Simulation summary

Task: estimate the hybrid DFT (HSE06) result for a slab cut parallel to the (100) plane of ScZr2Co (about 9 Å thick (on the ordered crystal's own axes), with Fe for the outermost Co).
Answer: theoretical Eg 0.00 eV

Q: What does DFT-PBEsol give for a neutral Ba vacancy (site 1 of 2) in Ba3Ti2MoO9 (P-3m1) (30-atom cell, from the pure elements)?
A: The ΔEf is 4.82 eV.

Q: What does r2SCAN-L give for Hf2Co2Zn (Immm)?
A: The theoretical Eg is 0.00 eV.

Task: estimate the DFT (r2SCAN) result for O substituting for N (next to 3 Hf and 3 Ti) in HfZrTi2N4 (R-3m) (25% O).
Answer: density of states N(E) averaged over approximately EF ± 0.4 eV 0.400 states/eV per atom

Task: estimate the DFT (r2SCAN) result for the point defect Sc_{Sb}^{×} in ScPd5Sb (P4/mmm) (28-atom cell, from the pure elements).
Answer: ΔEf -0.07 eV

Q: What does hybrid DFT (HSE06) give for the point defect V_{Ge}^{×} in LaZrNi2Ge2 (P-3m1) (24-atom cell)?
A: The density of states N(E) averaged over approximately EF ± 0.4 eV is 0.415 states/eV per atom.

Task: estimate the r2SCAN+D3(BJ) result for the point defect P_{Se} (2-fold site) in PtTeSe4 (C2/m) (1 in 24).
Answer: density of states N(E) averaged over approximately EF ± 0.4 eV 0.338 states/eV per atom

Q: What does hybrid DFT (HSE06) give for a (010) slab of TaW2B4 (Immm) (8.0 Å film)?
A: The theoretical Eg is 0.00 eV.

Q: What does SevenNet-l3i5 (machine-learned potential) give for the point defect V_{Ru}^{×} (next to 6 Hf and 2 Nb) in Hf5NbRu6 (Immm) (24-atom cell, from the pure elements)?
A: The ΔEf is 2.08 eV.

Q: What does BEEF-vdW give for the point defect V_{C}^{×} (next to 6 Ta) in Ta3Nb3W2C4 (P3m1) (48-atom cell, from the pure elements) (remark: doubtful: it includes the strain energy of another functional's geometry)?
A: The ΔEf is 2.86 eV.

Q: What does hybrid DFT (HSE06) give for the point defect Hg_{Cd} (site 3 of 4) in ordered Cd0.875Zn0.125S (Imm2) (1 in 14)?
A: The theoretical largest Eg near the Fermi energy is 1.063 eV and the theoretical highest occupied to lowest unoccupied eigenvalue gap is 1.063 eV.

Q: What does DFT (r2SCAN) give for InGa3PAs3 (Pmm2)?
A: The a is 4.049 angstrom, the unit-cell edge length b is 8.086 angstrom and the unit cell dimension c is 5.730 angstrom.

Q: What does DFT (r2SCAN) give for La2Lu2Te2SeS (P2/m)?
A: The bulk modulus K is 69 GPa.

Q: What does DFT-PBEsol give for a (110) slab of MnGe4Se5 (I4) (12.3 Å film)?
A: The max. atomic spin moment ms is 4.084 μ_B.

Q: What does DFT (r2SCAN) give for Ga substituting for Al in B2 PdAl (Pm-3m) (1 in 16)?
A: The substitution energy is 0.68 eV.

Q: What does DFT-PBEsol give for the point defect Ga_{Mn}^{×} in MnGaAl (P42/mmc) (24-atom cell, from the pure elements)?
A: The ΔEf is 1.09 eV.